With DFT-HSE06, we obtain for a Cu dopant on a Zn site (Cu_Zn) in wurtzite zinc(II) oxide (space group P6₃mc, No. 186) (charge +1, spin 1, about C1 symmetry, nucleus: Zn with 4 O at 1.95 to 2.05 Å, 3.22 Å from the atom with the most spin) (remark: the isotropic part lacks core polarization) a ⁶⁷Zn A-tensor principal value closest to zero of -2.72 MHz, an intermediate-magnitude principal value of the ⁶⁷Zn hyperfine tensor of -4.05 MHz and a ⁶⁷Zn HFC tensor eigenvalue of greatest magnitude of -4.28 MHz.